r²SCAN+D3(BJ) run on Sn3SSe5 in Cm, ultrathin sheet, 1 layer thick finished: harmonic mean of the directional hole effective masses = 0.404 m0
PBE run on InGa4AlN6 in P3m1, neutral Ga vacancy (site 1 of 4), 36-atom cell, from the pure elements finished: defect formation enthalpy ΔH_f = 6.9 eV
HSE06 run on MnBi2Te4, ultrathin sheet finished: electron affinity χ = 3.9 eV
PBEsol run on CdZn4Se5 in R3m, (11-20) surface plane, film thickness 6.1 Å finished: electron affinity χ = 3.9 eV
PBEsol+U run on Pb2ZrTiO6 in Pmm2, neutral O vacancy (VO) (next to 2 Zr), supercell size: 30 atoms finished: calculated width of the largest electronic gap close to E_F = 1.328 eV, calculated highest occupied to lowest unoccupied eigenvalue gap = 0.786 eV
PBEsol run on zinc blende InSb, (110) surface plane, film thickness 13.9 Å (remark: doubtful: it includes the strain energy of another functional's geometry) finished: γ_surf = 0.4 J/m²
r2SCAN run on CoCu2 in I4/mmm, (100) surface plane, film thickness 4.9 Å finished: total magnetic moment per atom = 0.6 μ_B/atom
PBEsol run on K5BaSrSb3 in I-4m2 finished: bulk modulus K = 16 GPa